First-principles data

1. KCuSc2Te4 [Cmcm]: HSE06 E_form -1.18 eV per atom
2. Cs2Ag2GeTe4 [Ibam], NSP calculation: r2SCAN E_form -0.60 eV per atom
3. Pd5TlTe2 [I4/mmm]: r2SCAN+rVV10 E_form -0.21 eV per atom
4. NaAg7Ta8O24 [Pm]: r2SCAN E_form -2.31 eV per atom
5. V2W3O14 [Pmmn]: r2SCAN+U E_form -2.21 eV per atom
6. wurtzite CdS [P63mc]: HSE06+D3 E_form -0.74 eV per atom; vs observed: formation enthalpy -161.9 kJ/mol (greenockite, 298.15 K)
7. Hf3B2N2 [R-3m]: r2SCAN E_form -1.53 eV per atom
8. LiMgB2 [R3m]: r2SCAN E_form -0.13 eV per atom
9. ZrSiO4 [Cmcm]: r2SCAN E_form -3.25 eV per atom; vs observed: ZrSiO4 (zircon, I41/amd): formation enthalpy -2033.4 kJ/mol
10. Mo2Si2O7 [P21/c]: r2SCAN+U E_form -2.56 eV per atom
11. Ba4CaTiNb2O12 [Cm]: r2SCAN E_form -3.28 eV per atom
12. MoRuP8 [P-31c], NSP calculation: r2SCAN E_form -0.38 eV per atom